{"formula": "AlAs5GaIn3", "sg": "#8", "xc": "DFT-r2SCAN", "lattice parameter along the a axis [Å]": 7.268, "unit-cell edge length b [Å]": 4.196, "cell length c [Å]": 17.34}